Simulation summary

When the elementary step CH2C(C)CH2* + O* → CH2C(C)CH* + OH* on Ru(10-11) is calculated with optB88-vdW//rev-vdW-DF2 (remark: the same calculation in rev-vdW-DF2 missed its lab check), the E_TS − E_IS, with the reactants adsorbed separately as the initial state is 1.69 eV.
We ran RPBE//rev-vdW-DF2 on the elementary step CCHO* + O* → CCO* + OH* on Mo(111) and found that its E_TS − E_IS, with the reactants adsorbed separately as the initial state is 1.23 eV.
We ran optB88-vdW//rev-vdW-DF2 on the elementary step CH2C(O)O* + O* → CHC(O)O* + OH* on Rh(211) (remark: the same calculation in rev-vdW-DF2 missed its lab check) and found that its E_TS − E_IS, with the reactants adsorbed separately as the initial state is 1.52 eV.
We ran rev-vdW-DF2 on the elementary step CH2CCCHCHC* + O* → CHCCCHCHC* + OH* on Ir(211) (remark: this method missed its lab check) and found that its E_TS − E_IS, with the reactants adsorbed separately as the initial state is 1.91 eV.
We ran rev-vdW-DF2 on the elementary step CH3CNCH3* + O* → CH3NCCH2* + OH* on Cu(111) (remark: this method missed its lab check) and found that its E_TS − E_IS, with the reactants adsorbed separately as the initial state is 0.67 eV.